Calculated properties

Cd$_{2}$Hg$_{3}$Se$_{2}$Te$_{3}$ (space group Cm), (010) surface plane, 6.9 Å film
functional: DFT-r2SCAN
electron affinity: 4.10 eV